First-principles data

film of cubic calcium oxide (100) on rhombohedral barium hexafluorosilicate (11-20); r2SCAN+rVV10 with HSE06 band edges; valence band offset ΔE_v (positive if lower in BaSiF₆): 4.47 eV; conduction band offset ΔE_c (positive if lower in BaSiF₆): -0.530 eV
film of orthorhombic Ag₂BaSnSe₄ (010) on rhombohedral KPrS₂ (0001); r2SCAN+rVV10 with HSE06 band edges (remark: 4f levels left out); valence band offset ΔE_v (positive if lower in KPrS₂): -0.514 eV; conduction band offset ΔE_c (positive if lower in KPrS₂): -2.72 eV
film of tetragonal silver indium selenide (110) on cubic cesium fluoride (110); r2SCAN+rVV10 with HSE06 band edges; valence band offset ΔE_v (positive if lower in CsF): 3.00 eV; conduction band offset ΔE_c (positive if lower in CsF): -3.46 eV
Fm-3m SrF2(111) on Cmcm MgTi2O5(001); r2SCAN+rVV10 with HSE06 band edges; valence band offset ΔE_v (positive if lower in MgTi₂O₅): -2.32 eV; conduction band offset ΔE_c (positive if lower in MgTi₂O₅): 2.31 eV
film of rhombohedral scandium chloride (0001) on rhombohedral Ca₂Pt₃O₈ (0001); r2SCAN+rVV10 with HSE06 band edges; valence band offset ΔE_v (positive if lower in Ca₂Pt₃O₈): -3.35 eV; conduction band offset ΔE_c (positive if lower in Ca₂Pt₃O₈): -1.16 eV
film of orthorhombic La₃TaO₇ (001) on rhombohedral lanthanum aluminate (10-14); r2SCAN+rVV10 with HSE06 band edges; valence band offset ΔE_v (positive if lower in LaAlO₃): 0.576 eV; conduction band offset ΔE_c (positive if lower in LaAlO₃): 0.260 eV
film of orthorhombic germanium selenide (100) on tetragonal lanthanum oxytelluride (101); r2SCAN+rVV10 with HSE06 band edges; valence band offset ΔE_v (positive if lower in La₂O₂Te): -0.949 eV; conduction band offset ΔE_c (positive if lower in La₂O₂Te): -2.23 eV
film of rhombohedral gallium oxide (01-12) on rhombohedral rhodium trifluoride (01-12); r2SCAN+rVV10 with HSE06 band edges; valence band offset ΔE_v (positive if lower in RhF₃): -0.912 eV; conduction band offset ΔE_c (positive if lower in RhF₃): 0.519 eV
P-421m BaS3(001) on C2/c GdNbO4(110); r2SCAN+rVV10 with HSE06 band edges (remark: 4f levels left out); valence band offset ΔE_v (positive if lower in GdNbO₄): 1.55 eV; conduction band offset ΔE_c (positive if lower in GdNbO₄): -1.18 eV
film of hexagonal molybdenum ditelluride (0001) on trigonal calcium magnesium nitride (0001); r2SCAN+rVV10 with HSE06 band edges; valence band offset ΔE_v (positive if lower in CaMg₂N₂): -0.541 eV; conduction band offset ΔE_c (positive if lower in CaMg₂N₂): -2.64 eV
P42/mnm MgF2(110) on Fm-3m LiF(100); r2SCAN+rVV10 with HSE06 band edges; valence band offset ΔE_v (positive if lower in LiF): 0.207 eV; conduction band offset ΔE_c (positive if lower in LiF): -2.01 eV
film of hexagonal aluminum nitride (0001)A on silicon carbide (111)B [F-43m]; r2SCAN+rVV10 with HSE06 band edges; valence band offset ΔE_v (positive if lower in SiC): -1.13 eV; conduction band offset ΔE_c (positive if lower in SiC): 2.29 eV [measured: the interface of SiC with AlN: conduction band offset 1.7 eV (AlN's edge is the higher, SiC is the 4H polytype); the interface of SiC with AlN (wurtzite): valence band offset 1.7 eV (in size, film, AlN grown on 6H-SiC, strained, extrapolated to zero thickness)]
P63mc ZnS(10-10) [4H polytype] on P-3m1 HfS2(0001); r2SCAN+rVV10 with HSE06 band edges; valence band offset ΔE_v (positive if lower in HfS₂): 0.546 eV; conduction band offset ΔE_c (positive if lower in HfS₂): 2.14 eV
Fm-3m LiBr(100) on Cmc21 SrBi2Ta2O9(100); r2SCAN+rVV10 with HSE06 band edges; valence band offset ΔE_v (positive if lower in SrBi₂Ta₂O₉): 0.779 eV; conduction band offset ΔE_c (positive if lower in SrBi₂Ta₂O₉): 3.18 eV
film of tetragonal copper aluminum diselenide (101) on hexagonal copper scandium oxide (11-22); r2SCAN+rVV10 with HSE06 band edges; valence band offset ΔE_v (positive if lower in CuScO₂): 1.40 eV; conduction band offset ΔE_c (positive if lower in CuScO₂): 0.0615 eV
film of cubic lithium chloride (100) on cubic rubidium hexachloroplumbate (100); r2SCAN+rVV10 with HSE06 band edges; valence band offset ΔE_v (positive if lower in Rb₂PbCl₆): -0.436 eV; conduction band offset ΔE_c (positive if lower in Rb₂PbCl₆): 5.18 eV
P4mm BaTiO3(100) on F-43m CdS(100), fit 2; r2SCAN+rVV10 with HSE06 band edges; valence band offset ΔE_v (positive if lower in CdS): -0.734 eV; conduction band offset ΔE_c (positive if lower in CdS): 0.440 eV
film of titanium dioxide (112) [I4₁/amd] on cubic aluminum phosphide (110), fit 2; r2SCAN+rVV10 with HSE06 band edges; valence band offset ΔE_v (positive if lower in AlP): -2.54 eV; conduction band offset ΔE_c (positive if lower in AlP): -1.21 eV
film of B1 lithium fluoride (100) on cubic cesium fluoride (100); r2SCAN+rVV10 with HSE06 band edges; valence band offset ΔE_v (positive if lower in CsF): -1.72 eV; conduction band offset ΔE_c (positive if lower in CsF): 2.78 eV
F-43m BeTe(110) on P-4m2 AlGaAs2(100) [zincblende (110)]; r2SCAN+rVV10 with HSE06 band edges; valence band offset ΔE_v (positive if lower in AlGaAs₂): -0.109 eV; conduction band offset ΔE_c (positive if lower in AlGaAs₂): 0.525 eV
film of cubic zinc aluminate (100) on monoclinic alumina (100); r2SCAN+rVV10 with HSE06 band edges; valence band offset ΔE_v (positive if lower in Al₂O₃): -2.17 eV; conduction band offset ΔE_c (positive if lower in Al₂O₃): -2.77 eV
film of cubic barium stannate (110) on orthorhombic La₂TiO₅ (100); r2SCAN+rVV10 with HSE06 band edges; valence band offset ΔE_v (positive if lower in La₂TiO₅): 0.176 eV; conduction band offset ΔE_c (positive if lower in La₂TiO₅): -2.33 eV
film of cubic cadmium fluoride (111) on M-fergusonite praseodymium niobate (110), fit 2; r2SCAN+rVV10 with HSE06 band edges (remark: 4f levels left out); valence band offset ΔE_v (positive if lower in PrNbO₄): -2.74 eV; conduction band offset ΔE_c (positive if lower in PrNbO₄): -2.75 eV
Fm-3m RbCl(100) on F-43m InSb(100); r2SCAN+rVV10 with HSE06 band edges; valence band offset ΔE_v (positive if lower in InSb): -3.67 eV; conduction band offset ΔE_c (positive if lower in InSb): 2.40 eV